First-principles data

Task: estimate the r2SCAN result for Mn at the Cu position in monoclinic CuRhSe$_{4}$ [P2/m] (1 in 4).
Answer: density of states within about 0.4 eV of the Fermi energy 0.265 states/eV per atom, spin polarization near the Fermi level 2.01 %, total spin moment m$_{s}$ of the cell 2.873 Bohr magnetons and max. atomic spin moment m$_{s}$ 3.518 Bohr magnetons